| Compound | Space group | Functional | Result |
|---|---|---|---|
| TiNbPt<sub>6</sub> | P4/mmm, No. 123 | r2SCAN | mean net atomic charge of Ti from Bader analysis 1.67 e; mean net atomic charge of Nb from Bader analysis 1.68 e; mean net atomic charge of Pt from Bader analysis -0.56 e |
| YOsB<sub>2</sub> | Pnma, No. 62 | r2SCAN | mean net atomic charge of Y from Bader analysis 1.68 e; mean net atomic charge of Os from Bader analysis -0.58 e; mean net atomic charge of B from Bader analysis -0.55 e |
| Ge<sub>3</sub>As<sub>2</sub>Te<sub>6</sub> | R-3m, No. 166 | r²SCAN+rVV10 | mean net atomic charge of Ge from Bader analysis 0.42 e; mean net atomic charge of As from Bader analysis 0.19 e; mean net atomic charge of Te from Bader analysis -0.27 e |
| MoUBa2O6 | Fm-3m, No. 225 | r²SCAN+U | mean net atomic charge of Ba from Bader analysis 1.59 e; mean net atomic charge of U from Bader analysis 2.73 e; mean net atomic charge of Mo from Bader analysis 1.99 e; mean net atomic charge of O from Bader analysis -1.32 e |
| Ca<sub>3</sub>Th<sub>2</sub>ZrP<sub>6</sub> | C2/m, No. 12 | r2SCAN | mean net atomic charge of Ca from Bader analysis 1.45 e; mean net atomic charge of Th from Bader analysis 2.08 e; mean net atomic charge of Zr from Bader analysis 1.95 e; mean net atomic charge of P from Bader analysis -1.75 e |
| Ga<sub>3</sub>Bi<sub>2</sub> | R-3c, No. 167 | r²SCAN+rVV10 | mean net atomic charge of Ga from Bader analysis 0.11 e; mean net atomic charge of Bi from Bader analysis -0.17 e |
| Sr<sub>4</sub>Mo<sub>3</sub>O<sub>10</sub> | Immm, No. 71 | r²SCAN+U | mean net atomic charge of Sr from Bader analysis 1.62 e; mean net atomic charge of Mo from Bader analysis 2.31 e; mean net atomic charge of O from Bader analysis -1.34 e |
| Sc<sub>4</sub>Mg<sub>3</sub>Sn | R-3m, No. 166 | r2SCAN | mean net atomic charge of Sc from Bader analysis 1.04 e; mean net atomic charge of Mg from Bader analysis -0.44 e; mean net atomic charge of Sn from Bader analysis -2.84 e |